TiN(111), with a full layer of O in the places of the next N, and H on one O in three, reaction O-H* + Ru(EtCp)2 → O-Ru(EtCp)* + EtCpH (Ru(EtCp)2 = bis(ethylcyclopentadienyl)ruthenium) at a full inhibitor layer of 3-hexyne (bound by hexyne + H* → C6H11*; 3.1 per nm²), less one molecule per cell,, 1.62 nm² cell, gas at 10 Pa by transition-state theory on rev-vdW-DF2//r²SCAN+rVV10 (remark: not checked against measurements; a higher saddle may lie on the way; no saddle was found; the products lie above the transition state; with estimated vibrations) => log10 of net reaction events per site per second at 150 °C, disregarding competing reactions -21.9, log10 of net reaction events per site per second at 250 °C, disregarding competing reactions -17.8, log10 of net reaction events per site per second at 350 °C, disregarding competing reactions -15.0